formula; space group; functional; energy of formation [eV/atom]
SrMg2ZnF8; Cmmm; DFT-r2SCAN; -3.53